rev-vdW-DF2//r2SCAN+rVV10 predicts that the reaction [C7H5O]* + Hf(NMe2)4 → NMe2* + [C7H5O]Hf(NMe2)3* (Hf(NMe2)4 = tetrakis(dimethylamido)hafnium) at a full inhibitor layer of benzaldehyde (bound by benzaldehyde → C7H5O* + ½ H2; 2.5 per nm²), less one molecule per cell, on clean Ru(0001) (supercell area of 1.57 nm²) (remark: not checked against measurements; from a constrained structure, not a true saddle; the true top may be higher) has a TS energy relative to separated reactants of -0.63 eV.
HSE06-D3(BJ)//r2SCAN+rVV10 predicts that the reaction [C2H3O2]* + Mo(NMe2)4 → NMe2* + [C2H3O2]Mo(NMe2)3 (Mo(NMe2)4 = tetrakis(dimethylamido)molybdenum) at a full inhibitor layer of acetic acid (bound by AcOH + NH2* → C2H3O2* + NH3; 4.3 per nm²) on amorphous Si$_3$N$_4$ with 4.3×10¹⁴ cm⁻² NH$_2$ and 4.3×10¹⁴ cm⁻² NH (supercell area of 1.16 nm²) (remark: not checked against measurements; its edge-sharing tetrahedra may be unusually reactive; one patch of a glass that a learned potential made; the slab has a lower form) has a TS energy relative to separated reactants of 2.51 eV, an activation energy from the adsorbed state of 3.25 eV, an adsorbed-product state energy with respect to the isolated reactants of -0.30 eV and a reaction energy including product desorption, relative to the separated reactants of 0.46 eV.
optB88-vdW//r2SCAN+rVV10 predicts that the reaction HfCp(NMe2)3 → C11H22HfN3* + H* (by C-H scission; HfCp(NMe2)3 = (cyclopentadienyl)tris(dimethylamido)hafnium) at a full inhibitor layer of iodoethane (bound by EtI → C2H4* + I* + ½ H2; 2.7 per nm²), less one molecule per cell, on clean W(110) (supercell area of 1.48 nm²) (remark: not checked against measurements; an unconfirmed saddle; the inhibitors move aside, over an unknown barrier; the reference layer relaxed to a lower form) has a TS energy relative to separated reactants of -0.43 eV, an activation energy from the adsorbed state of 0.77 eV and a shift of the transition-state energy by the inhibitor, inhibited less uninhibited surface, each at its best site of 2.09 eV.
rev-vdW-DF2//r2SCAN+rVV10 gives the reaction Ru(dmbd)(CO)3 → Ru(dmbd)(CO)2* + CO (Ru(dmbd)(CO)3 = tricarbonyl(2,3-dimethylbutadiene)ruthenium) at a full inhibitor layer of butylphosphonic acid (bound by BuPO3H2 + OH* → PC4H10O3* + H2O; 3.4 per nm²), less one molecule per cell, on amorphous SiO2 with 4.1 OH per nm² (1.45 nm² cell) (remark: not checked against measurements; from a constrained structure, not a true saddle; one patch of a glass that a learned potential made; the constraint may raise the top; the slab has a lower form; the true top may be higher) a TS energy relative to separated reactants of 2.41 eV and an activation energy from the adsorbed state of 3.13 eV.
optB88-vdW//r2SCAN+rVV10 gives the reaction O-H* + TiCl4 → O-TiCl3* + HCl on a-HfO$_2$ (6.7 OH/nm²) (supercell area of 1.19 nm²) (remark: r2SCAN+rVV10 missed its lab check on barriers; one patch of a glass that a learned potential made) a TS energy relative to separated reactants of -1.16 eV.
r2SCAN on r2SCAN+rVV10 geometries predicts that the reaction Al-O + HF → Al-F + H-O of one molecule with one Al-O bond in a-Al$_2$O$_3$ (lowest among the bonds of this kind examined) (remark: barely checked against measurements; a learned potential made the glass; probably about 0.2 eV too low, to judge by coupled cluster on molecules; the search is unsure in glasses with a metal; the molecule may have easier ways to react) has a TS energy (relative to the isolated molecule and bare glass) of -0.38 eV.
r2SCAN+rVV10 predicts that the reaction Mo(NMe2)4 → Mo(NMe2)3* + NMe2* (Mo(NMe2)4 = tetrakis(dimethylamido)molybdenum) at a full inhibitor layer of acetic acid (bound by AcOH → C2H3O* + O* + ½ H2; 3.9 per nm²), less one molecule per cell, on clean Mo(110) (supercell area of 1.54 nm²) (remark: not checked against measurements) has a TS energy relative to separated reactants of -1.44 eV, a shift of the transition-state energy by the inhibitor, inhibited less uninhibited surface, each at its best site of 2.84 eV and an adsorbed-product state energy with respect to the isolated reactants of -2.03 eV.
optB88-vdW//r2SCAN+rVV10 gives the reaction AlMe2(OiPr) → C5H12AlO* + H* (by C-H scission; AlMe2(OiPr) = isopropoxodimethylaluminium) at a full inhibitor layer of acetylacetone (enol) (bound by Hacac → C5H7O2* + ½ H2; 2.7 per nm²) on bare Cu(111) (1.48 nm² cell) (remark: not checked against measurements; the inhibitors move aside, over an unknown barrier) a TS energy relative to separated reactants of 0.83 eV, an activation energy from the adsorbed state of 2.23 eV, a shift of the transition-state energy by the inhibitor, inhibited less uninhibited surface, each at its best site of 1.26 eV and an adsorbed-product state energy with respect to the isolated reactants of -0.99 eV.
r2SCAN on r2SCAN+rVV10 geometries predicts that the reaction Si-O + HBr → Si-Br + H-O of one molecule with one Si-O bond in amorphous Si2N2O (at one 1.62 Å bond picked for a low transition state, with the attacked Si bonded to 2 O and 2 N, and the leaving O to 2 Si at an angle of 120° to the bond) (remark: barely checked against measurements; a learned potential made the glass; probably about 0.2 eV too low, to judge by coupled cluster on molecules; the attacked bond doesn't fully break; a higher saddle may lie on the way) has a TS energy (relative to the isolated molecule and bare glass) of 1.26 eV and an E$_{TS}$ − E(lowest state of the molecule beside the bond) of 0.40 eV.